First-principles data

Compound & Case & Theory & Remark & Result \\
\hline
amorphous In-Ga-Zn oxide (In:Ga:Zn = 3:2:1) & O atom (bonded to 1 In and 2 Ga; 2.99 Å from the defect) at an O vacancy holding two H (charge 0; as two H on metals; the missing O was bonded to 1 In and 2 Ga; nearest metals Ga at 2.1 Å, In at 2.1 Å, Ga at 2.4 Å, Ga at 3.2 Å and In at 3.7 Å) & LAK on r2SCAN geometries & such values missed their lab check; a learned potential made the glass & quadrupole coupling C_Q of ¹⁷O 4.92 MHz \\
amorphous In-Ga oxide (In:Ga = 2:1) & O atom (bonded to 3 In; 2.87 Å from the defect) at an O vacancy with one H 2.8 Å away (charge -1; as H on metal; the missing O was bonded to 2 In and 2 Ga; the metals nearest to the vacant site are In at 1.8 Å, Ga at 1.9 Å, In at 2.2 Å, Ga at 2.5 Å and Ga at 3.6 Å) & HSE06 on r2SCAN geometries & such values missed their lab check; a learned potential made the glass; metals trap two of the electrons, and in HSE06 such forms are almost never as stable as charge +1; includes a lasting rearrangement of the glass & quadrupole coupling C_Q of ¹⁷O 5.10 MHz \\
amorphous indium-zinc oxide (5:1 In:Zn) & O atom (bonded to 4 In; 3.46 Å from the defect) at interstitial H (charge +1; as a hydroxyl; nearest metals In at 2.6 Å, In at 2.8 Å, In at 2.9 Å, In at 2.9 Å and In at 3.1 Å) & r2SCAN meta-GGA & such values missed their lab check; a learned potential made the glass & quadrupole coupling C_Q of ¹⁷O -3.43 MHz; field-gradient asymmetry η 0.84 \\
non-crystalline In–Ga–Zn oxide with [In]:[Ga]:[Zn] = 1:4:1 & O atom (bonded to 2 Ga and 1 Zn; 3.50 Å from the defect) at interstitial H (charge +1; as a hydroxyl; nearest metals Ga at 2.4 Å, Ga at 2.6 Å, In at 2.6 Å, Zn at 2.8 Å and In at 3.3 Å) & r2SCAN meta-GGA & such values missed their lab check; a learned potential made the glass; includes a lasting rearrangement of the glass & quadrupole coupling C_Q of ¹⁷O 3.03 MHz; field-gradient asymmetry η 0.62 \\
amorphous Ga-Zn oxide (Ga:Zn = 1:1) & O atom (bonded to 2 Ga and 2 Zn; 3.57 Å from the defect) at an O vacancy with one H 2.5 Å away (charge -1; as H on metal; the missing O was bonded to 1 Ga and 2 Zn; the metals nearest to the vacant site are Ga at 1.6 Å, Zn at 1.7 Å, Zn at 2.2 Å, Ga at 2.9 Å and Ga at 3.3 Å) & HSE06 on r2SCAN geometries & such values missed their lab check; a learned potential made the glass; metals trap two of the electrons & quadrupole coupling C_Q of ¹⁷O -3.28 MHz \\
amorphous In-Zn oxide (In:Zn = 1:5) & O atom (bonded to 1 In and 3 Zn; 3.71 Å from the defect) at an O vacancy holding two H (charge +2; as one H on metal and a hydroxyl; the missing O was bonded to 4 Zn; nearest metals Zn at 1.9 Å, Zn at 2.0 Å, Zn at 2.2 Å, Zn at 2.4 Å and Zn at 2.7 Å) & LAK on r2SCAN geometries & such values missed their lab check; a learned potential made the glass & quadrupole coupling C_Q of ¹⁷O 2.49 MHz \\
amorphous indium-zinc oxide (2:1 In:Zn) & O atom (bonded to 2 In and 1 Zn; 2.69 Å from the defect) at an O vacancy with one H 2.5 Å away (charge -1; as H on metal; the missing O was bonded to 4 In; the metals nearest to the vacant site are In at 1.6 Å, In at 1.9 Å, In at 2.4 Å, In at 2.6 Å and Zn at 3.6 Å) & LAK on r2SCAN geometries & such values missed their lab check; a learned potential made the glass; it may ionize in a larger cell; metals trap two of the electrons, and in HSE06 such forms are almost never as stable as charge +1 & quadrupole coupling C_Q of ¹⁷O 4.37 MHz \\
amorphous indium-gallium oxide (1:1 In:Ga) & O atom (bonded to 1 In and 2 Ga; 2.88 Å from the defect) at interstitial H (charge -1; as a hydroxyl; nearest metals Ga at 2.3 Å, In at 2.6 Å, In at 2.7 Å, Ga at 2.7 Å and Ga at 2.7 Å) & HSE06 on r2SCAN geometries & such values missed their lab check; a learned potential made the glass; metals trap two of the electrons, and in HSE06 such forms are almost never as stable as charge +1; includes a lasting rearrangement of the glass & quadrupole coupling C_Q of ¹⁷O 6.23 MHz \\
amorphous In-Ga-Zn oxide (In:Ga:Zn = 2:1:3) & O atom (bonded to 2 In and 2 Zn; 2.60 Å from the defect) at interstitial H (charge +1; as a hydroxyl; nearest metals Zn at 2.4 Å, Zn at 2.4 Å, In at 2.5 Å, In at 2.6 Å and In at 2.7 Å) & HSE06 on r2SCAN geometries & such values missed their lab check; a learned potential made the glass & quadrupole coupling C_Q of ¹⁷O -2.18 MHz \\
In2O3 in the amorphous state & O atom (bonded to 3 In; 2.95 Å from the defect) at interstitial H (charge -1; as a hydroxyl; nearest metals In at 2.5 Å, In at 2.6 Å, In at 2.8 Å, In at 2.9 Å and In at 3.0 Å) & LAK on r2SCAN geometries & such values missed their lab check; a learned potential made the glass; it may ionize in a larger cell; metals trap two of the electrons, and in HSE06 such forms are almost never as stable as charge +1; includes a lasting rearrangement of the glass; the sign means little, as η is near 1 & quadrupole coupling C_Q of ¹⁷O 3.25 MHz \\
amorphous indium-zinc oxide (1:3 In:Zn) & O atom (bonded to 4 Zn; 2.97 Å from the defect) at an O vacancy with one H 2.2 Å away (charge -1; as H on metal; the missing O was bonded to 1 In and 3 Zn; the metals nearest to the vacant site are Zn at 1.6 Å, In at 1.9 Å, Zn at 2.1 Å, Zn at 2.2 Å and Zn at 3.2 Å) & r2SCAN meta-GGA & such values missed their lab check; a learned potential made the glass; the structure isn't a minimum in HSE06; it may ionize in a larger cell; metals trap two of the electrons, and in HSE06 such forms are almost never as stable as charge +1; the sign means little, as η is near 1 & quadrupole coupling C_Q of ¹⁷O 1.79 MHz; field-gradient asymmetry η 0.91 \\
amorphous gallium-zinc oxide (2:1 Ga:Zn) & O atom (bonded to 2 Ga and 1 Zn; 3.61 Å from the defect) at an O vacancy (charge 0; the missing O was bonded to 2 Ga and 1 Zn; nearest metals Ga at 1.4 Å, Ga at 1.7 Å, Zn at 2.3 Å, Ga at 3.1 Å and Ga at 3.1 Å) & LAK on r2SCAN geometries & such values missed their lab check; a learned potential made the glass & quadrupole coupling C_Q of ¹⁷O 5.19 MHz \\